DFT results

## amorphous InGaZnO4 of low density (5.53 g/cm³), Zn atom (bonded to 4 O; to 5 O without the defect; 2.60 Å from the defect) at interstitial H (charge +1; as a hydroxyl; nearest metals In at 2.5 Å, Zn at 2.6 Å, In at 2.6 Å, Zn at 2.7 Å and Ga at 2.9 Å)
r2SCAN results
remark: such values missed their lab check; a learned potential made the glass; includes a lasting rearrangement of the glass
⁶⁷Zn quadrupole coupling C_Q (eQV_zz/h): 24.6 MHz
EFG asymmetry parameter η: 0.31